{"compound": "amorphous multicomponent oxide with In, Ga and Zn cations in a mole ratio of 2:1:3", "system": "metal with a share of the trapped electrons at interstitial H (charge -1; with two electrons trapped on metals)", "method": "HSE06 ΔSCF on r2SCAN geometries", "remark": "not checked against measurements; a learned potential made the glass; most sites may ionize in a larger cell; some sites include a lasting rearrangement of the glass; most sites are probably less stable than at charge +1", "scatter (1σ) of the core-level Zn 2p binding-energy shift (over 12 sites where that is Zn) [eV]": 0.28}
{"compound": "fluorinated (111) surface of cubic bixbyite In₂O₃, 3.4 F atoms/nm²", "system": "ligand transfer F* + Ga(NMe2)3 → NMe2* + GaF(NMe2)2, which hands NMe2 to a top In atom (originally bonded to 3 O and 3 F), A = 1.78 nm² per surface cell", "method": "r2SCAN+rVV10", "remark": "not checked against measurements; its electronic state is in doubt", "reaction energy (from the separated reactants to the adsorbed products, before desorption) [eV]": -1.28}
{"compound": "reactant complex of the gas-phase oxidative addition Ir(Me-amd)(CO)₂ + HI → IrH(Me-amd)I(CO)₂ (Me-amd = N,N'-dimethylacetamidinate)", "system": "singlet; Me-amd: N,N'-dimethylacetamidinate", "method": "r2SCAN-D4//ωB97X-D3(BJ)", "remark": "not checked against measurements", "enthalpy at 298 K relative to the separated reactants [kJ/mol]": -61.3}
{"compound": "alpha-quartz SiO₂", "system": "Liᵢ–Mg_{Si}, most stable geometry for each charge state", "method": "DD-r2SCAN", "remark": "the spin is unsure; the supercell may bias an open shell's anisotropy; not checked against measurements", "slope of the formation energy with tensile biaxial strain in the (001) plane (charge +1, Fermi level at the valence band top) [meV/%]": -89, "slope of the formation energy with tensile strain under uniaxial stress along [100] (charge +1, Fermi level at the valence band top, minimum over orientations) [meV/%]": -60, "slope of the formation energy with tensile strain under uniaxial stress along [100] (charge +1, Fermi level at the valence band top, maximum over orientations) [meV/%]": 7}
{"compound": "reaction Al(Me-amd)(CH3)* → Al(Me-amd)* + CH3* on Al/Cu-terminated θ-CuAl2(101)", "system": "Me-amd: N,N'-dimethylacetamidinate", "method": "harmonic transition-state theory on RPBE//rev-vdW-DF2", "log10 of the forward rate constant in s⁻¹ (200 °C)": 9.3, "log10 of the forward rate constant in s⁻¹ (300 °C)": 10.0, "log10 of the forward rate constant in s⁻¹ (400 °C)": 10.5, "log10 of the backward rate constant in s⁻¹ (300 °C, per site at unit coverages)": 11.9}
{"compound": "Ni2Si", "space_group": "Pnma", "system": "Bi migration by the vacancy mechanism, starting from Bi on Ni's site and a vacancy of Ni, whose lowest pair has Bi moved to Si's site, axes b < a < c", "method": "RPBE on r2SCAN geometries", "remark": "not checked against measurements; the host rearranges differently round the pair and the lone vacancy", "solute-vacancy binding energy (positive if they attract) [eV]": 1.12}
{"compound": "elementary reaction MoO₂* → MoO* + O* on Si-terminated MoSi₂(112) (tetragonal phase) at a preadsorbed Si coverage of 16.9 nm⁻²", "system": "lateral cell area: 1.24 nm²", "method": "rev-vdW-DF2", "remark": "the layer has a lower arrangement that the search missed; the barrier may be far too high, as the path may not begin at the reactant's lowest pose; the saddle has no imaginary mode on a rigid slab; the surface itself rearranges; counts from the reactant's rearranged layer", "Mo-O distance in the transition state (breaking bond) [Å]": 2.71, "net Bader charge on the adsorbate in the transition state [e]": -2.79, "zero-point correction to the forward barrier [eV]": -0.01}
{"compound": "Mo₂C", "space_group": "Pbcn", "system": "sulfur diffusing interstitially, resting state: S_C + kicked-out C", "method": "RPBE on rescaled r2SCAN geometries", "remark": "not checked against measurements; the lowest interstitial has a host atom off its site, which may take a high barrier to reach; in the undisturbed crystal it would dissolve less, bind to vacancies more strongly and perhaps move faster; reaching this path from the most stable site may cost more", "migration barrier for diffusion within the (010) plane (without zero-point energy) [eV]": 2.36, "migration barrier for diffusion within the (010) plane (with zero-point energy from r2SCAN) [eV]": 2.35}